According to r²SCAN+rVV10, the reaction Sn-O + HCl → Sn-Cl + H-O of one molecule with one Sn-O bond in vitreous SnO₂ (at one 2.22 Å bond picked as typical, with the attacked Sn bonded to 7 O, and the leaving O to 3 Sn at angles of 113° and 139° to the bond) (remark: a learned potential made the glass; the molecule falls apart with no barrier; the attacked bond doesn't fully break) has a calculated Γ–Γ gap of the periodic cell in the product configuration of 1.00 eV. At the optB86b-vdW on r²SCAN geometries level, solute Ti atoms in dimolybdenum carbide (Pbcn, #60) (rich limits set by the pure elements or spontaneous vacancies, ignoring other compounds) (remark: not checked against measurements) shows an equilibrium activation energy for diffusion by the interstitial mechanism, relative to its most stable site (Mo-rich limit) of 6.32 eV and an equilibrium activation energy for diffusion by the interstitial mechanism, relative to its most stable site (C-rich limit) of 6.60 eV. At the DFT (r2SCAN) level, the Mg-Li pair (Mg_Hf–Liᵢ) in monoclinic hafnium oxide (charge -1) (remark: such values missed their lab check) shows an O 1s EB(defective) − EB(pristine) in the initial-state picture for an atom 1.7 Å from the defect centre of -0.58 eV, an O 1s EB(defective) − EB(pristine) in the initial-state picture for an atom 1.8 Å from the defect centre of -0.65 eV, an O 1s EB(defective) − EB(pristine) in the initial-state picture for an atom 1.9 Å from the defect centre of -0.52 eV, an O 1s EB(defective) − EB(pristine) in the initial-state picture for an atom 2.5 Å from the defect centre of -0.76 eV, an oxygen 1s initial-state core-level shift (CLS) in binding energy with respect to the pristine crystal, for the one atom with the lower value among 2 inequivalent types 2.8 Å from the center of the defect of -0.64 eV and an initial-state ΔEB(O 1s) w.r.t. perfect crystal (one atom at r = 2.8 Å from defect center, higher-valued of 2 site types at this r) of -0.45 eV. According to HSE06 on r²SCAN geometries, an In atom (bonded to 5 O at 2.06 to 2.30 Å) in amorphous In-Ga-Zn-O (In:Ga:Zn = 10:1:1) (defect-free, quenched sample 6) (remark: such values missed their lab check, which had only other elements; a learned potential made the glass) has a QCC C_Q for In-115 of -202 MHz. According to DFT (r2SCAN), the F-Sc pair (F_N–Sc_Ga) in gallium nitride (charge 0, atom: F with 2 Ga at 1.92 to 2.13 Å and 1 Sc at 2.05 Å, part of the defect) has a F Bader charge q (ground state) of -0.85 e. According to DFT (PBEsol), an adsorbed Ti monomer on compressively strained Rh(111) (3%, biaxial) has a distance to the closest Rh atom at the transition state for the easiest surface hop of 2.21 Å, a saddle-point height over the outermost atom of the clean surface, lowest-energy hopping path of 1.80 Å, a Bader charge at the saddle point of the lowest-barrier hop of 1.15 e and an abs(μ_spin) on the adatom (Hirshfeld, easiest-hop saddle) of 0.00 μ_B. According to RPBE ΔSCF on r²SCAN+rVV10 geometries, a C atom (in C6H5CoO; bonded to O and Co, and to Cu of the surface) of the adsorbed product of the step CoCp(CO)2 → Co(C5H5)(CO)* + CO* on bare Cu(111) (coverage 1.14 per nm²) (remark: not checked against measurements; not fully relaxed in its magnetic state; the product may have lower forms) has a C 1s binding energy plus the adsorbate-free surface's work function, minus the 1s binding energy of C bonded to O and Co in gas-phase CoCp(CO)2 of -2.33 eV. According to hybrid DFT (HSE06), C replacing S (C_S) in ordered ZnSe₀.₂₅S₀.₇₅ (P4̄3m, #215) (an ordered alloy) has a full width at half maximum of the emission band at 300 K for hole capture at charge -2 of 0.42 eV. According to ωB97M-V/SMD//B3LYP-D4, the HF-mediated splitting of the Ga–O bond in the Ga(OH)₂(H₂O)-OSi(OH)₃ cluster model of gallium silicate in aqueous media (3 further explicit waters, etchant at 1 mol/L, a path on which the metal first binds the new group) (remark: this method missed its lab check; includes the metal's uptake of water; the metal may hold too few waters; forms with a further bridge, which can be much lower, were left out) has a complexation free energy at 25 °C (reactant complex minus separated reactants) of -11.9 kJ mol⁻¹, a Gibbs free energy change at 25 °C from the separated reactants to transition state 1 (Ga-F bond-forming step) of 14.0 kJ mol⁻¹, a Gibbs free energy of the first intermediate (bond intact, new non-water ligand on the metal) relative to the separated reactants at 25 °C of -29.1 kJ mol⁻¹, a free energy of the hydrogen-transfer transition state TS2 with respect to the isolated reactants at 25 °C of -2.7 kJ mol⁻¹, a ΔG(separated reactants → Int2) at 25 °C, with the bond still intact and a new ligand other than water on the metal of -14.0 kJ mol⁻¹ and a TS3 free energy vs. free reactants (Ga-O bond rupture, 25 °C) of 0.8 kJ mol⁻¹. At the HSE06-D3(BJ)//r²SCAN+rVV10 level, the reaction Hf* + 4 F* + 2 H2(g) → Hf vacancy + HfH2F2(g) + 2 HF(g) at a top Hf atom (originally bonded to 6 F) on (1̄11)-oriented HfF₄ surface (1.78 nm² cell) (remark: r2SCAN+rVV10 missed its lab check on which materials etch) shows a ΔE_overall per atom removed of 6.90 eV. At the PBE0-D3(BJ)/SMD//B3LYP-D4 level, HF₂⁻-induced splitting of Ge(OH)₃-OGe(OH)₃ (GeO₂ model cluster) at its Ge–O bond under aqueous conditions (4 further explicit waters, etchant at 1 mol/L, associative path) (remark: this method missed its lab check) shows a complexation free energy at 25 °C (reactant complex minus separated reactants) of -4.0 kJ mol⁻¹, a Gibbs free energy change at 25 °C from the separated reactants to transition state 1 (Ge-F bond-forming step) of 19.7 kJ mol⁻¹, a ΔG of the first intermediate (adduct) vs. separated reactants at 25 °C of 1.0 kJ mol⁻¹, a ΔG(separated reactants → adduct Int2) at 25 °C of 5.5 kJ mol⁻¹, a TS3 free energy vs. free reactants (Ge-O bond rupture, 25 °C) of 16.6 kJ mol⁻¹ and a G(product complex) − G(separated reactants) at 25 °C of -19.9 kJ mol⁻¹. At the rev-vdW-DF2 level, gaseous Er(bipy)(C6H9O2)3 (C6H9O2 has SMILES CCC(=O)C=C(C)[O-]) (from the crystal with space group P21/c, 4 formula units per primitive cell) shows a μ of 6.09 D, a mean Er–O bond distance of 2.288 Å and a mean Er–N bond distance of 2.553 Å. According to PBEsol on HSE06 geometries, the Hf-N pair (Hf_Al–Nᵢ) in aluminum nitride (charge +1, spin 1/2, about C1 symmetry, nucleus: N with 1 N at 1.34 Å, 1 Al at 1.80 Å and 1 Hf at 2.05 Å, part of the defect and with the most spin) has an isotropic hyperfine parameter A_iso of ¹⁴N of 14.6 MHz, an axial part b of the ¹⁴N hyperfine interaction (A∥ = a_iso + 2b) of 25.4 MHz, a ¹⁴N nuclear quadrupole coupling constant of -3.84 MHz and a spin density integrated over the atom's Voronoi cell of 0.493 electrons. According to r²SCAN-D4/SMD//B3LYP-D4, aqueous H₂O₂/HCl oxidation of the Si-H bond, with Si(SiH₃)₂F-H as a cluster model of silicon (3 further explicit waters, etchant at 1 mol/L, its parts already together, multistep oxidation) (remark: this method missed its lab check; the change with temperature is unreliable) has a log10(k_Eyring/s⁻¹) per bond at 80 °C with 1 mol/L pre-associated etchant of 0.2. According to rev-vdW-DF2//r²SCAN+rVV10, the etch step (*Si)2(*SiH)Si• + IF5(g) → (*Si)2(*SiH)SiF + IF4(g) (the dangling bond taking F from IF5) on (100) silicon with a 2×1 dimer reconstruction and every dimer atom singly H-terminated (1.18 nm² cell) (remark: not checked against measurements; other bonds change too) has an overall reaction energy (isolated reactants to isolated products) of -1.92 eV, a reaction energy ΔEr (free reactants to adsorbed products, desorption excluded) of -3.22 eV and an energy required to desorb the volatile reaction product of 1.31 eV. According to RPBE//rev-vdW-DF2, the reaction RuCp2* → Ru(Cp)* + (Cp)* on Al-terminated RuAl(100) precovered with 6.2 CH3 per nm² (1.61 nm² cell) (remark: the saddle has no imaginary mode on a rigid slab; a lower path may have been missed; DFT didn't follow the whole path) has a saddle-point energy with respect to the gaseous reactant of 3.62 eV. At the rev-vdW-DF2//r²SCAN+rVV10 level, the removal of one surface atom as GeI4(g) on initially bare Ge(100), with buckled dimers (p(2×2)), after adsorbing 9.4 I per nm² (1.28 nm² cell) (remark: not checked against measurements; a rebuilt layer, which a real surface needn't reach; an upper bound) shows a ΔE_rem (minimum over sites found, any ligands supplied by the surface) of 1.31 eV. At the r²SCAN ΔSCF level, an O atom (neighbours In at 2.10 Å (which has 5 O), In at 2.15 Å (5 O), In at 2.16 Å (6 O); 2.56 Å from the defect) at interstitial H (charge -1; as H on metal; nearest metals In at 1.8 Å, Ga at 2.3 Å, Ga at 2.5 Å, In at 3.0 Å and In at 3.1 Å) in amorphous oxide of In and Ga in the atomic ratio 1:2 (remark: not checked against measurements; a learned potential made the glass; usually not the lowest form at this charge; without the cell's charged background, about 0.2 eV higher per unit of positive charge) shows an O 1s chemical shift in binding energy, referenced to the average of all O sites in the defect-free film of -1.21 eV. According to ωB97M-V/SMD//B3LYP-D4, the fourth transition state in the aqueous cleavage of the Si-N bond of SiF₃-NHSi(NH₂)₃ (a cluster model of silicon nitride) by OH⁻ (3 further explicit waters, etchant at 1 mol/L, associative path; at this point: Si-N breaks) has a Wiberg bond index (WBI) for the Si-N bond to the departing group of 0.26, an IAO-derived charge of the silicon center of 1.97 e and a leaving N atom charge (IAO) of -0.97 e. At the rev-vdW-DF2//r²SCAN+rVV10 level, the ligand transfer O* + CCl4 → O-CCl3* + Cl*, which hands Cl to a top Ga atom (originally bonded to 3 O) on bare β-Ga2O3(010) (1.37 nm² cell) (remark: not checked against measurements; includes a rearrangement of the surface; the surface is metastable, as it has a lower form) shows a reaction energy referenced to the separated reactants of -2.71 eV. At the ωB97M-V/SMD//B3LYP-D4 with no outer waters level, [Ba(OH)₂(H₂O)₆] (solvent: water) (distorted square antiprismatic, singlet) shows a highest occupied orbital eigenvalue εH of -10.006 eV, a lowest unoccupied MO energy (orbital may be spatially diffuse) of 0.360 eV, a gas-to-solution transfer energy (continuum solvent model) of -170.5 kJ mol⁻¹ and a molecular dipole moment of 13.13 D. According to a collision-limit estimate on PBE0-D3(BJ), the gas-phase reaction BMe2(CF3) → BMe2 + CF3 (remark: not checked against measurements) has an upper-bound log10 k(p→∞) at 200 °C, with k in s⁻¹ of -26.8, an upper-bound log10 k(p→∞) at 300 °C, with k in s⁻¹ of -18.7 and an upper-bound log10 k(p→∞) at 400 °C, with k in s⁻¹ of -13.0. According to DFT (r2SCAN), an O atom (bonded to 4 In; to 3 In and 1 Ga without the defect; 2.51 Å from the defect) at interstitial H (charge -1; as a hydroxyl; nearest metals In at 2.5 Å, In at 2.5 Å, In at 2.6 Å, In at 2.8 Å and In at 3.2 Å) in amorphous oxide of In and Ga in the atomic ratio 3:1 (remark: not checked against measurements; a learned potential made the glass; metals trap two of the electrons, and in HSE06 such forms are almost never as stable as charge +1; includes a lasting rearrangement of the glass; without the cell's charged background, about 0.2 eV higher per unit of positive charge; with the core hole its sign may differ) has an initial-state O 1s core-level shift (CLS) from the mean O binding energy in the defect-free film of -0.52 eV and an initial-state O 1s core-level shift (CLS) from the same atom's binding energy in the pristine structure of -0.29 eV. At the harmonic transition-state theory on rev-vdW-DF2 level, SiH₄(ads) → SiH₃(ads) + H(ads) on Si-terminated PtSi(011), axes b < a < c, at an Cl precoverage of 6.3 nm⁻² (1.58 nm² cell) (remark: this method missed its lab check on clean surfaces' barriers; the surface itself rearranges) shows a decadic logarithm of the forward rate coefficient in s⁻¹ at 200 °C of 6.1, a decadic logarithm of the forward rate coefficient in s⁻¹ at 300 °C of 6.8, a decadic logarithm of the forward rate coefficient in s⁻¹ at 400 °C of 7.4, a log10 of the site-normalized backward rate constant in s⁻¹ at unit coverages, 300 °C of 7.9 and a log10 of the reactive sticking probability at 300 °C, assuming no blocking by the layer of -5.9.